DFT results

HSE06 hybrid DFT run on AsGa, Si_{As}-Va_{Ga} complex, net spin 0 μB at charge 0 and 1 μB at charge -1 (remark: it has rearranged away from the named sites; the same atoms are lower as another defect; one charge is never the lowest (negative U); one vibration describes it poorly; such values missed their lab check) finished: effective phonon energy ħΩ in charge state 0, along the 0/-1 configuration coordinate = 21 meV, mean number of phonons emitted (Huang–Rhys factor) on relaxing in charge state -1 from the charge 0 geometry = 29, effective phonon energy ħΩ in charge state -1, along the 0/-1 configuration coordinate = 19 meV
r2SCAN meta-GGA run on monoclinic ZrO2 [P21/c], Be on Zr's site, net spin 0 μB at charge 0 and 1 μB at charge -1, in a metastable form at charge -1 (remark: it has rearranged away from the named sites; the same atoms are lower as another defect; one charge is never the lowest (negative U); one vibration describes it poorly; such values missed their lab check) finished: effective phonon energy ħΩ in charge state 0, along the 0/-1 configuration coordinate = 98 meV, effective phonon energy ħΩ in charge state -1, along the 0/-1 configuration coordinate = 36 meV
HISS run on MgO, Fe_{Mg}, net spin 4 μB at charge +2 and 5 μB at charge +1 (remark: such values missed their lab check) finished: effective phonon energy ħΩ in charge state +2, along the +2/+1 configuration coordinate = 59 meV, structural relaxation energy of the q = +1 state from the atomic positions of the q = +2 state = 1.63 eV, mean number of phonons emitted (Huang–Rhys factor) on relaxing in charge state +1 from the charge +2 geometry = 25, effective phonon energy ħΩ in charge state +1, along the +2/+1 configuration coordinate = 60 meV, PL FWHM (0 K, electron capture, initial charge +2) = 0.84 eV
DD-r2SCAN run on diamond-cubic Ge [Fd-3m], Ga on Ge's site next to In on Ge's site, net spin 1 μB at charge -1 and 0 μB at charge -2 (remark: the pair isn't bound at some charges; such values missed their lab check) finished: effective phonon energy ħΩ in charge state -1, along the -1/-2 configuration coordinate = 15 meV, structural relaxation energy of the q = -2 state from the atomic positions of the q = -1 state = 0.14 eV, mean number of phonons emitted (Huang–Rhys factor) on relaxing in charge state -2 from the charge -1 geometry = 7.9, effective phonon energy ħΩ in charge state -2, along the -1/-2 configuration coordinate = 18 meV, PL FWHM (0 K, electron capture, initial charge -1) = 0.12 eV
HISS run on monoclinic GaInO4Zn [P2/m, No. 10], Sn_{Ga}-F_{i} complex, with its cations ordered, net spin 1 μB at charge +1 and 0 μB at charge 0 (remark: one vibration describes it poorly; such values missed their lab check) finished: effective phonon energy ħΩ in charge state +1, along the +1/0 configuration coordinate = 22 meV, mean number of phonons emitted (Huang–Rhys factor) on relaxing in charge state 0 from the charge +1 geometry = 69, effective phonon energy ħΩ in charge state 0, along the +1/0 configuration coordinate = 27 meV, PL FWHM (0 K, electron capture, initial charge +1) = 0.57 eV
HISS run on GaN, F_{i}-H_{i} complex, net spin 1 μB at charge +1 and 0 μB at charge 0, in a metastable form at charge 0 (remark: the same atoms are lower as another defect; such values missed their lab check) finished: effective phonon energy ħΩ in charge state +1, along the +1/0 configuration coordinate = 38 meV, structural relaxation energy of the q = 0 state from the atomic positions of the q = +1 state = 2.20 eV, mean number of phonons emitted (Huang–Rhys factor) on relaxing in charge state 0 from the charge +1 geometry = 43, effective phonon energy ħΩ in charge state 0, along the +1/0 configuration coordinate = 49 meV, PL FWHM (0 K, electron capture, initial charge +1) = 0.38 eV
r2SCAN meta-GGA run on HfZrO4 [Pc], Sr on Hf's site, net spin 0 μB at charge 0 and 1 μB at charge -1 (remark: one charge is never the lowest (negative U); such values missed their lab check) finished: effective phonon energy ħΩ in charge state 0, along the 0/-1 configuration coordinate = 33 meV, effective phonon energy ħΩ in charge state -1, along the 0/-1 configuration coordinate = 22 meV
r2SCAN meta-GGA run on beta-Si3N4 [P63/m], interstitial O next to interstitial O, net spin 1 μB at charge -1 and 0 μB at charge -2 (remark: such values missed their lab check) finished: effective phonon energy ħΩ in charge state -1, along the -1/-2 configuration coordinate = 37 meV, structural relaxation energy of the q = -2 state from the atomic positions of the q = -1 state = 1.42 eV, mean number of phonons emitted (Huang–Rhys factor) on relaxing in charge state -2 from the charge -1 geometry = 32, effective phonon energy ħΩ in charge state -2, along the -1/-2 configuration coordinate = 40 meV, PL FWHM (0 K, electron capture, initial charge -1) = 0.57 eV